Simulation summary

* wurtzite MgSe (P63mc, No. 186): r²SCAN calculated band gap 3.36 eV [experimental value: MgSe (zincblende, F-43m): band gap 4.0 eV]
* NiRh2Sn (Fm-3m, No. 225): TASK density of states within about 0.4 eV of the Fermi level 0.917 states/eV per atom, spin polarisation near the Fermi level -71.12 %, largest spin moment on one atom 0.898 μB
* MoTe8VW2 (Pmm2, No. 25): HISS largest spin moment on one atom 1.954 μB
* Cd6S5Se (R3, No. 146), neutral S-site vacancy (site 3 of 3), supercell size: 24 atoms, reference: pure elements: GGA-PBEsol defect formation energy 2.86 eV
* Ta3WMo2 (P4/mmm), (110) surface, 6.8 Å film: PET-MAD-S 1.6 (machine-learned potential) surface energy 2.98 J/m²
* Y2FeNiGe4 (Amm2), (010) surface, 6.1 Å film: HSE density of states within about 0.2 eV of the Fermi level 0.345 states/eV per atom, spin polarisation near the Fermi level 34.72 %, largest spin moment on one atom 3.108 μB
* BNi (Cmcm, No. 63), C at the B position, doped with 25% carbon: r²SCAN lattice constant a 3.101 Å, lattice constant b 7.173 Å, lattice constant c 2.860 Å, mean distance from the doped site to its 2 nearest neighbours 1.580 Å, change in volume per atom 0.664 %
* In6N3PAs2 (Cm), C substituting for N (site 2 of 3), 1 in 9: r2SCAN+D3(BJ)-ATM (remark: doubtful: it includes the strain energy of another functional's geometry) substitution energy 1.83 eV
* MoTaW2 (P4mm, No. 99), neutral Mo-site vacancy, supercell size: 32 atoms, reference: pure elements: GGA-PBEsol defect formation energy 3.99 eV
* Mg14NiZr (P-6m2, No. 187), neutral Mg-site vacancy (next to 10 Mg and 2 Zr), supercell size: 32 atoms, reference: pure elements: optPBE-vdW (remark: doubtful: it includes the strain energy of another functional's geometry) defect formation energy 1.18 eV
* AsCa2H (Cmcm, No. 63), neutral H interstitial, supercell size: 32 atoms, reference: pure elements: r²SCAN defect formation energy 1.33 eV
* F5KRb4 (I4/mmm, No. 139), (100) slab, 3.9-Å-thick slab: GGA-PBEsol surface energy 0.30 J/m²
* As4PSe3Y8 (R-3m, No. 166), neutral Se-on-As antisite (site 2 of 2), supercell size: 32 atoms, reference: pure elements: HSE (remark: doubtful: it includes the strain energy of another functional's geometry) defect formation energy -0.26 eV
* LaNi3Pt2 (P6/mmm, No. 191): GGA-PBEsol calculated band gap 0.00 eV
* NbRhCuIn (F-43m): r2SCAN+rVV10 volume 15.6 Å³ per atom
* Cd6STe5 (C222), neutral S-on-Te antisite (site 1 of 3), 24-atom cell: GW (G0W0@r2SCAN) calculated widest gap near the Fermi level 1.137 eV, calculated gap between filled and empty levels 1.137 eV